{"formula": "Cl diffusion along the coincident-site Cu(111)/Al2O3(0001) heterointerface (Al-terminated α-Al2O3)", "case": "13:4 lattice match, 13.9° rotation, strains of -4.2% and -4.2% in Al2O3", "xc": "RPBE", "remark": "the same calculation in r2SCAN missed its lab check; an idealized interface; metastable, as the host can rebuild around the defect; the cell's two interfaces act on each other across the thin layer", "migration barrier of the Cl interstitial or interstitialcy (along [-101]) [eV]": 0.46, "migration barrier of the Cl interstitial or interstitialcy (along [1-21]) [eV]": 0.46}
{"formula": "Cl diffusion along the Σ13 (320)[001] symmetric tilt grain boundary in fcc Cu", "xc": "r²SCAN", "remark": "this method missed its lab check; may depend on the cell's width", "migration barrier of the Cl interstitial or interstitialcy (along [001]) [eV]": 0.84, "migration barrier of the Cl interstitial or interstitialcy (along [2-30]) [eV]": 1.35}